According to PET-MAD-S 1.6 (machine-learned potential), Cd1 Fr2 Te2 (Ibam, No. 72) has a bulk elastic modulus of 14 GPa.

According to HSE06, Pt1 Ti1 Zn1 (Cmcm, No. 63) has a bulk elastic modulus of 173 GPa.

According to PBEsol, ordered SrS0.25Se0.75 (Pmmm, No. 47) has a bulk elastic modulus of 47 GPa.

According to PBEsol, Ga2 In1 Zn1 (R-3m, No. 166) has a bulk elastic modulus of 56 GPa.

According to optB88-vdW, As1 Ba3 Br3 (Pm-3m, No. 221) has a bulk elastic modulus of 33 GPa.

At the PET-OMat-S (machine-learned potential) level, BaAs2 (C2/c) shows a bulk elastic modulus of 36 GPa.

At the PBEsol level, Ge3C (Imm2) shows a bulk elastic modulus of 102 GPa.

At the r2SCAN level, Ag1 Mg2 Y1 (F-43m, No. 216) shows a bulk elastic modulus of 55 GPa.

According to PET-MAD-S 1.6 (machine-learned potential), B1 C1 Ga2 Ti6 (Fm-3m, No. 225) has a bulk elastic modulus of 144 GPa.

At the PBEsol level, Cd1 F6 K1 Y1 (P312, No. 149) shows a bulk elastic modulus of 26 GPa.

At the rVV10 level, Hf2 Se2 Te4 W1 (P3m1, No. 156) shows a bulk elastic modulus of 34 GPa.

According to PET-OMat-S (machine-learned potential), KTlS2 (P-6m2) has a bulk elastic modulus of 17 GPa.

According to PET-OMat-S+D3(BJ) (machine-learned potential), CdHgZn2Se4 (P-42m) has a bulk elastic modulus of 55 GPa.

At the PBEsol level, Cd3 Mg2 Se4 Te2 Zn1 (P1, No. 1) shows a bulk elastic modulus of 48 GPa.

According to PET-MAD-S 1.6 (machine-learned potential), Hg2 Se1 Te2 Zn1 (I-4m2, No. 119) has a bulk elastic modulus of 44 GPa.

At the PET-OMat-S (machine-learned potential) level, NiCuIn4 (I422) shows a bulk elastic modulus of 71 GPa.

According to PBEsol, Al1 As2 B4 P3 (R3m, No. 160) has a bulk elastic modulus of 128 GPa.

At the PBEsol level, VTi2W3 (P4/mmm) shows a bulk elastic modulus of 219 GPa.

According to PBEsol, Ir1 La2 Te1 (R-3m, No. 166) has a bulk elastic modulus of 71 GPa.

At the PET-OMat-S (machine-learned potential) level, N1 S1 Sc2 (P6_3/mmc, No. 194) shows a bulk elastic modulus of 134 GPa.

At the PBEsol level, Cl6 Fr1 Rb1 Ti1 (F-43m, No. 216) shows a bulk elastic modulus of 12 GPa.

According to LDA, ordered ScSb0.25As0.75 (Pm-3m, No. 221) has a bulk elastic modulus of 92 GPa.

According to PBEsol, Ge1 Ni2 Si1 Ti2 (R3m, No. 160) has a bulk elastic modulus of 166 GPa.

According to PBEsol, Al2 Bi3 Ga2 P1 (Amm2, No. 38) has a bulk elastic modulus of 48 GPa.